## monoclinic Cu11Zn in #10
r2SCAN meta-GGA results
DOS at the Fermi level: 0.28 per eV per atom

## monoclinic Nb5Se2S2 in #12
r2SCAN meta-GGA results
11 component of the elastic stiffness tensor in Voigt notation: 224 GPa
12 component of the elastic stiffness tensor in Voigt notation: 78.8 GPa
13 component of the elastic stiffness tensor in Voigt notation: 82.8 GPa
22 component of the elastic stiffness tensor in Voigt notation: 234 GPa
23 component of the elastic stiffness tensor in Voigt notation: 79.0 GPa
33 component of the elastic stiffness tensor in Voigt notation: 236 GPa